Calculated properties

Crystal & System & Method & Remark & Result \\
\hline
InGaZnO$_4$ (amorphous) & O atom (neighbours Ga at 1.88 Å (which has 5 O), Zn at 1.93 Å (5 O), In at 2.13 Å (6 O)), pristine, quenched model 7, 1 eV broadening, energies calibrated against the measured ZnO peak & r2SCAN with a full core hole & not checked against measurements; a learned potential made the glass & X-ray absorption cross-section σ at O K-edge peak 1 of 4 0.91 Mb; peak absorption cross section at the oxygen K edge (2nd peak out of 4) 0.67 Mb; O K-edge absorption cross section at the 3rd of 4 peaks 0.71 Mb; O K-edge absorption cross section at the 4th of 4 peaks 0.42 Mb \\
amorphous indium gallium zinc oxide with an atomic ratio of In:Ga:Zn = 5:1:3 & O atom (neighbours Zn at 1.86 Å (which has 4 O), In at 2.12 Å (5 O), In at 2.20 Å (6 O), Zn at 2.28 Å (5 O)), pristine, quenched model 1, 1 eV broadening, energies calibrated against the measured ZnO peak & r2SCAN with a full core hole & not checked against measurements; a learned potential made the glass & X-ray absorption cross-section σ at O K-edge peak 1 of 4 1.11 Mb; peak absorption cross section at the oxygen K edge (2nd peak out of 4) 0.74 Mb; O K-edge absorption cross section at the 3rd of 4 peaks 0.53 Mb; O K-edge absorption cross section at the 4th of 4 peaks 0.38 Mb \\
amorphous In-Ga-Zn oxide (In:Ga:Zn = 2:1:1) & mean spectrum of 8 random O atoms, defect-free, quenched sample 3, 1 eV broadening, energy scale calibrated to ZnO's measured peak & LAK with a full core hole on r2SCAN geometries & not checked against measurements; a learned potential made the glass & X-ray absorption cross-section σ at O K-edge peak 1 of 2 0.88 Mb; peak absorption cross section at the oxygen K edge (2nd peak out of 2) 0.71 Mb \\
In$_2$O$_3$ (amorphous) & O atom (neighbours In at 2.08 Å (which has 5 O), In at 2.13 Å (5 O), In at 2.38 Å (6 O), In at 2.64 Å (6 O); 3.89 Å from the defect) at an O vacancy (charge 0; the missing O was bonded to 4 In; nearest metals In at 1.8 Å, In at 2.2 Å, In at 2.9 Å, In at 3.0 Å and In at 3.1 Å), broadened by 1 eV, energy scale aligned to the experimental peak of ZnO & r2SCAN with a full core hole & not checked against measurements; a learned potential made the glass; it may ionize in a larger cell; includes a lasting rearrangement of the glass & X-ray absorption cross-section σ at O K-edge peak 1 of 4 0.92 Mb; peak absorption cross section at the oxygen K edge (2nd peak out of 4) 0.70 Mb; O K-edge absorption cross section at the 3rd of 4 peaks 0.59 Mb; O K-edge absorption cross section at the 4th of 4 peaks 0.40 Mb \\
amorphous indium gallium zinc oxide with an atomic ratio of In:Ga:Zn = 2:1:2 & O atom (neighbours Ga at 1.88 Å (which has 4 O), Zn at 2.07 Å (4 O), In at 2.25 Å (6 O), In at 2.37 Å (5 O); 2.31 Å from the defect) at an O vacancy (charge +2; the missing O was bonded to 2 In and 1 Zn; nearest metals In at 2.1 Å, In at 2.4 Å, Zn at 2.7 Å, Ga at 3.1 Å and Zn at 3.4 Å), broadened by 1 eV, energy scale aligned to the experimental peak of ZnO & LAK with a full core hole on r2SCAN geometries & not checked against measurements; a learned potential made the glass & X-ray absorption cross-section σ at O K-edge peak 1 of 4 1.07 Mb; peak absorption cross section at the oxygen K edge (2nd peak out of 4) 1.00 Mb; O K-edge absorption cross section at the 3rd of 4 peaks 0.41 Mb; O K-edge absorption cross section at the 4th of 4 peaks 0.30 Mb \\
amorphous indium gallium zinc oxide with an atomic ratio of In:Ga:Zn = 1:3:2 & O atom (of a hydroxyl; neighbours Ga at 1.85 Å (which has 4 O), Zn at 2.12 Å (5 O); H at 0.968 Å; 0.97 Å from the defect) at interstitial H (charge +1; as a hydroxyl; nearest metals Ga at 2.4 Å, Zn at 2.5 Å, Zn at 2.8 Å, Zn at 2.9 Å and Zn at 2.9 Å), broadened by 1 eV, energy scale aligned to the experimental peak of ZnO & LAK with a full core hole on r2SCAN geometries & not checked against measurements; a learned potential made the glass & X-ray absorption cross-section σ at O K-edge peak 1 of 2 1.48 Mb; peak absorption cross section at the oxygen K edge (2nd peak out of 2) 0.61 Mb \\
amorphous In-Ga oxide (In:Ga = 1:1) & O atom (neighbours Ga at 1.83 Å (which has 4 O), Ga at 1.83 Å (4 O), In at 2.27 Å (6 O)), defect-free, quenched sample 3, 1 eV broadening, energy scale calibrated to ZnO's measured peak & r2SCAN with half a core hole & not checked against measurements; a learned potential made the glass & X-ray absorption cross-section σ at O K-edge peak 1 of 4 1.05 Mb; peak absorption cross section at the oxygen K edge (2nd peak out of 4) 0.94 Mb; O K-edge absorption cross section at the 3rd of 4 peaks 1.04 Mb; O K-edge absorption cross section at the 4th of 4 peaks 0.47 Mb \\
amorphous indium gallium zinc oxide with an atomic ratio of In:Ga:Zn = 1:1:4 & O atom (neighbours Zn at 1.91 Å (which has 3 O), Zn at 1.96 Å (4 O), Zn at 1.98 Å (4 O), Zn at 2.02 Å (4 O); 2.9 Å from the defect) at an O vacancy (charge +2; the missing O was bonded to 1 In, 1 Ga and 1 Zn; nearest metals In at 2.2 Å, Zn at 2.3 Å, Ga at 2.8 Å, Zn at 3.1 Å and Zn at 3.4 Å), broadened by 1 eV, energy scale aligned to the experimental peak of ZnO & r2SCAN with half a core hole & not checked against measurements; a learned potential made the glass & cross-section at the top of the only O K-edge NEXAFS peak 1.32 Mb \\